First-principles data

Compound & Symmetry & Case & Method & Remark & Result & experiment \\
\hline
cubic perovskite potassium trifluorozincate & - & uniaxial [001] strain of -1% & rSCAN & doubtful & m$_{h}$* (harmonic average over directions) 1.124 m₀ & - \\
wurtzite indium(III) nitride & P6$_{3}$mc, no. 186 & +3% biaxial strain in (0001), no Poisson relaxation & PBE & - & E$_{strain}$ 23.51 meV/atom; average in-plane stress (σ$_{xx}$ + σ$_{yy}$)/2 (tensile > 0) 7.651 GPa & - \\
MgB$_{2}$F$_{8}$ & P$\bar{3}$m1, no. 164 & - & PBE+D3(BJ) & - & bulk modulus 26 GPa & - \\
zinc-blende ZnSe & - & -2.25% biaxial strain in (110), no Poisson relaxation & GW (G₀W₀@PBE) & - & calculated E$_{g}$ (direct) 2.526 eV & unstrained ZnSe (F-43m): band gap 2.6 eV (0 K) \\
AlIn$_{2}$P$_{3}$ & I$\bar{4}$m2, no. 119 & - & SCAN & - & average volume per atom 23.7 Å3/atom & - \\
BiSbTe$_{3}$ & - & 2D form, both in-plane lattice constants changed by +1% & PBEsol & - & ionization potential 5.21 eV & - \\
Ti$_{2}$ZrBa$_{3}$O$_{9}$ & P4mm, no. 99 & - & r2SCAN & - & ΔE$_{f}$ -3.50 eV/atom & - \\
Hg$_{2}$LaMg & Fm$\bar{3}$m, no. 225 & uniaxial [110] strain of +1% & PET-OMat-S (machine-learned potential) & - & average volume per atom 25.8 Å3/atom & - \\